Computed values

Formula	Case	Functional	R(Ge-Ge) in the transition-state geometry, new bond [Å]	TS distance between the Ge and Si atoms that become bonded [Å]	d(Ge–Ge) at the TS (bond cleaved) [Å]	Lower bound on the size of the imaginary frequency along the reaction coordinate at the TS [cm-1]
otherwise H-covered Ge(001)-2×1	reaction Ge2H6(g) → GeH3* + GeH3* (dissociative adsorption; GeH3 goes to the Ge atom and GeH3 to the Si atom) at the two atoms of one dimer (bare Ge and bare Si), 2.56 nm² cell	r²SCAN+rVV10	2.79	2.93	2.63	218